amorphous InGaZnO4 (cooled at 3 K/ps), Ga atom (bonded to 4 O; 3.65 Å from the defect) at an O vacancy (charge 0; the missing O was bonded to 2 Ga and 2 Zn; nearest metals Ga at 1.5 Å, Zn at 1.8 Å, Zn at 1.9 Å, Ga at 2.4 Å and Zn at 3.5 Å)
functional: LAK on r²SCAN geometries
remark: such values missed their lab check; a learned potential made the glass
NQCC C_Q for Ga-71: 4.2 MHz